First-principles data

Calculations on a bismuth–bismuth defect pair (Bi$_{Si}$–Bi$_{Si}$) in diamond cubic Si (charge 0, atom: Bi with 3 Si at 2.64 to 2.65 Å and 1 Bi at 3.19 Å, part of the defect) with HSE06 ΔSCF on r2SCAN geometries (remark: such values missed their lab check, which had only other elements; one k-point can split like atoms by about 0.3 eV; the frozen core may make Bi's shifts too large) yield a ΔE$_B$(Bi 4f) relative to Bi_Si (q = +1) of -0.96 eV.